When Zr6NiIr5 (Immm) is calculated with r²SCAN, the interband ε2 (3 eV) is 14 and the interband ε2 (5 eV) is 13.
We ran r²SCAN on Hf2MnCu (Fm-3m) and found that its interband ε2 (3 eV) is 16 and its interband ε2 (5 eV) is 9.0.
We ran r²SCAN on HfPtAu (P4/nmm) and found that its interband ε2 (3 eV) is 18 and its interband ε2 (5 eV) is 16.
When Zr3Ga (Pm-3n) is calculated with r²SCAN, the interband ε2 (3 eV) is 12 and the interband ε2 (5 eV) is 7.2.
When Ba2NiPaO6 (Fm-3m) is calculated with r²SCAN+U, the interband ε2 (3 eV) is 0.40 and the interband ε2 (5 eV) is 3.9.
When ZrAg2Zn3 (P4/mmm) is calculated with r²SCAN, the interband ε2 (3 eV) is 11 and the interband ε2 (5 eV) is 5.9.
We ran r²SCAN on Mn2Co2RhIrAl2 (P-4m2) and found that its interband ε2 (3 eV) is 21 and its interband ε2 (5 eV) is 9.1.
We ran r²SCAN on Sc3Ni2Si4 (C2/m) and found that its interband ε2 (3 eV) is 13 and its interband ε2 (5 eV) is 9.9.
We ran r²SCAN on MoRu4Al3 (P4/mmm) and found that its interband ε2 (3 eV) is 27 and its interband ε2 (5 eV) is 9.4.
We ran r²SCAN on Y2Ni3Ru (R-3m) and found that its interband ε2 (3 eV) is 15 and its interband ε2 (5 eV) is 7.1.
When Pd8CuGa2 (Immm) is calculated with r²SCAN, the interband ε2 (0.5 eV) is 89, the interband ε2 (0.75 eV) is 59, the interband ε2 (1 eV) is 42, the interband ε2 (1.25 eV) is 31, the interband ε2 (1.5 eV) is 27 and the interband ε2 (2 eV) is 19.
When Mg6AuGa2 (P-62m) is calculated with r²SCAN, the interband ε2 (3 eV) is 10 and the interband ε2 (5 eV) is 2.1.